r²SCAN predicts that monoclinic K2VO2(PO4) (P2_1/c) has a B_0 of 24 GPa.

r²SCAN gives tetragonal Fr3Ca2H7 (I4/mmm) a B_0 of 18 GPa.

r²SCAN gives tetragonal ScFeRh4Ga2 (P4/mmm) a B_0 of 198 GPa.

r²SCAN predicts that tetragonal CaPd4P3 (P4/mmm) has a B_0 of 136 GPa.

r2SCAN+U predicts that rhombohedral Y3MoO6 (R-3) has a B_0 of 159 GPa.

r²SCAN predicts that cubic Zr4Ir7Sn6 (Im-3m) has a B_0 of 185 GPa.

r2SCAN+rVV10 gives cubic Cs2AgYCl6 (Fm-3m) a B_0 of 32 GPa.

r2SCAN+rVV10 gives La2Ir (P-3m1) a B_0 of 27 GPa.

r²SCAN predicts that monoclinic Mn2Pd8Al (C2/m) has a B_0 of 164 GPa.

r²SCAN gives tetragonal Sr2Au3InGa4 (P-4m2) a B_0 of 72 GPa.

r2SCAN+rVV10 gives NaZn2(SO3)2(OH)·H2O (P-1) a B_0 of 53 GPa.

r²SCAN gives tetragonal MnPd2Cu (P4/mmm) a B_0 of 156 GPa.

r²SCAN predicts that NiRhAs (P4/nmm) has a B_0 of 208 GPa.

r²SCAN gives LaMg4Cu (P-62m) a B_0 of 46 GPa.

r2SCAN+U gives tetragonal Sr2MnTiO6 (P4/mmm) a B_0 of 188 GPa.

r²SCAN predicts that tetragonal V5Ni4Pd (P4/mmm) has a B_0 of 198 GPa.

r²SCAN gives tetragonal TiNiAl2 (P4/mmm) a B_0 of 144 GPa.

r²SCAN predicts that monoclinic Ac2(CN2)S2 (C2/m) has a B_0 of 70 GPa.

r²SCAN predicts that cubic Mg3Si6As8 (P4_332) has a B_0 of 50 GPa.

r²SCAN gives monoclinic La7NiRh4 (Cm) a B_0 of 56 GPa.

r²SCAN gives orthorhombic Tm2YbS4 (Pnma) a B_0 of 74 GPa.

r2SCAN+rVV10 gives monoclinic Mn2TiS6 (C2/m) a B_0 of 38 GPa.

r²SCAN gives orthorhombic Sc2TiCo3 (Cmmm) a B_0 of 119 GPa.

r²SCAN predicts that monoclinic Pd2AgSb2 (C2/m) has a B_0 of 102 GPa.